{"formula": "a Ge vacancy near the interface of pseudomorphic Si on Si0.75Ge0.25(001)", "case": "7.5 Å into the Si0.75Ge0.25 from interface 1, at a site bonded to 2 Ge + 2 Si", "xc": "hybrid DFT (HSE06)", "remark": "one site in one model; this method missed its lab check", "isotropic HFCC (73Ge) of the atom with the largest spin population, charge state +1 [MHz]": -147.2}